{"formula": "otherwise H-saturated Si(001)(2×1)", "case": "reaction Ge2H6(g) → Ge2H5* + H* (dissociative adsorption) at the two atoms of one dimer (bare Si and bare Si), 2.36 nm² cell", "xc": "transition-state theory on HSE06-D3(BJ)//r2SCAN+rVV10", "remark": "r2SCAN+rVV10 missed its lab check on barriers", "log10 of the gas-surface reaction rate in s⁻¹ per free site at a reactant gas pressure of 1 Torr and 400 °C": 4.2, "log10 of the gas-surface reaction rate in s⁻¹ per free site at a reactant gas pressure of 1 Torr and 600 °C": 3.6, "log10 of the gas-surface reaction rate in s⁻¹ per free site at a reactant gas pressure of 1 Torr and 800 °C": 3.3, "log10 of the gas-surface reaction rate in s⁻¹ per free site at a reactant gas pressure of 1 Torr and 1000 °C": 3.1, "base-10 logarithm of the rate constant (s⁻¹) at 400 °C, with the adsorbed state as the initial state": 10.7, "base-10 logarithm of the rate constant (s⁻¹) at 600 °C, with the adsorbed state as the initial state": 11.1}
{"formula": "the aqueous cleavage of the Si-O bond of Si(CH3)3-OSi(OH)3 (a cluster model of a silylated oxide or low-k film) by F⁻ with NH4⁺", "case": "3 further explicit waters, etchant at 1 mol/L, its parts already together, associative path", "xc": "ωB97M-V/SMD//B3LYP-D4", "remark": "this method missed its lab check", "gas-phase electronic component of the free-energy barrier at 25 °C [kJ/mol]": -9.0, "continuum solvation correction ΔΔG_solv to the free-energy barrier at 25 °C [kJ/mol]": 22.1, "ΔZPE term of the free-energy barrier ΔG‡ at 25 °C [kJ/mol]": 12.5, "finite-temperature enthalpy correction to the Gibbs free energy barrier (without ZPVE) at 25 °C [kJ/mol]": -3.1, "activation entropy term −TΔS‡ at 25 °C [kJ/mol]": 63.3}
{"formula": "Rh (fcc) sigma-3 (112)[1-10] symmetric tilt grain boundary containing O", "case": "one solute atom per 0.71 nm²", "xc": "PBEsol", "remark": "only its sign in r2SCAN was checked against measurements", "Δ(2γ_int) per solute atom in the Rice-Wang model, solute in the as-cleaved position (negative = embrittling) [eV]": -2.27}
{"formula": "decomposition of CH3CCHC* into CH2CCHC* and H* over Ni/Si-terminated NiSi(010) (lattice constants ordered b < a < c)", "xc": "rev-vdW-DF2", "remark": "not checked against measurements", "reaction energy with each species adsorbed separately [eV]": 0.21}